{"compound": "ZnGa2SnN4", "space_group": "Pmm2", "method": "HSE06 hybrid DFT", "calculated largest energy gap near the Fermi level [eV]": 1.084, "calculated HOMO-LUMO gap [eV]": 1.084}
{"compound": "aluminium vanadate", "space_group": "P2/c, monoclinic", "system": "neutral O-site vacancy (next to 1 Al and 2 V), 24-atom simulation cell", "method": "HSE06 hybrid DFT", "calculated largest energy gap near the Fermi level [eV]": 2.248, "calculated HOMO-LUMO gap [eV]": 2.248, "total spin moment ms of the cell [μB]": 2, "largest local spin magnetic moment μ_spin [μB]": 0.825}
{"compound": "Pb4S3Se", "space_group": "Cmmm, orthorhombic", "system": "neutral interstitial O atom, 32-atom simulation cell", "method": "DSH", "calculated largest energy gap near the Fermi level [eV]": 0.582, "calculated HOMO-LUMO gap [eV]": 0.582}
{"compound": "Ga3PAs2", "space_group": "Pm, monoclinic", "method": "HSE06 hybrid DFT", "calculated largest energy gap near the Fermi level [eV]": 1.802, "calculated HOMO-LUMO gap [eV]": 1.802}
{"compound": "silver tetracyanoborate", "space_group": "P-43m, cubic", "system": "N-site Se, substitution level 1/16", "method": "HSE06 hybrid DFT", "calculated largest energy gap near the Fermi level [eV]": 2.971, "calculated HOMO-LUMO gap [eV]": 0.951, "total spin moment ms of the cell [μB]": 1, "largest local spin magnetic moment μ_spin [μB]": 0.403}
{"compound": "Ga3In2PAs4", "space_group": "Cm, monoclinic", "method": "HSE06 hybrid DFT", "calculated largest energy gap near the Fermi level [eV]": 0.963, "calculated HOMO-LUMO gap [eV]": 0.963}
{"compound": "Cd5S4Se", "space_group": "Cm, monoclinic", "system": "neutral Cd-site vacancy (site 4 of 5), 30-atom simulation cell", "method": "r2SCAN meta-GGA", "remark": "doubtful: the moment doesn't fit the electron count, so bands are partly filled on this k-mesh", "calculated largest energy gap near the Fermi level [eV]": 1.174, "calculated HOMO-LUMO gap [eV]": 0.000}
{"compound": "Zr3S5Te", "system": "S-site Sb (site 1 of 2) in a sheet, substitution level 1/20", "method": "r2SCAN meta-GGA", "calculated largest energy gap near the Fermi level [eV]": 0.656, "calculated HOMO-LUMO gap [eV]": 0.000}